First-principles data

Pt₃Te₂ (space group R32) was studied in DFT-r2SCAN, where its formation energy equals -0.3 eV per atom.
Mo₂Cs₃O₈ (space group P1) was studied in r²SCAN+U, where its formation energy equals -2.1 eV per atom.
Within r²SCAN+rVV10, Cs₅B₂C₄ (space group C222₁) is found to have a formation energy of 0.0 eV per atom.
AuCu₂SbSe₄ (space group I4̄2m) was studied in r²SCAN+rVV10, where its formation energy equals -0.1 eV per atom.
ZnCo (space group P4/mmm) was studied in DFT-r2SCAN, where its formation energy equals 0.0 eV per atom.
AlGeTe (space group R3̄m) was studied in vdW-DF3-opt2, where its formation energy equals -0.3 eV per atom.
ZnAu₂Cu (space group Fm3̄m) was studied in DFT-r2SCAN, where its formation energy equals -0.2 eV per atom.
Al (space group Immm) was studied in DFT-r2SCAN, where its formation energy equals 0.1 eV per atom.
Within DFT-r2SCAN, Ru₂PbTlO₇ (space group Imma) is found to have a formation energy of -1.1 eV per atom.
Within DFT-r2SCAN, Mg2Sn5Te8 (space group P-3m1) is found to have a formation energy of -0.4 eV per atom.
Within DFT-r2SCAN, FeTiN2 (space group Pnma) is found to have a formation energy of -1.0 eV per atom.
Within DFT-HSE06, Al₂SiSe (space group I4̄2d) is found to have a formation energy of -0.4 eV per atom.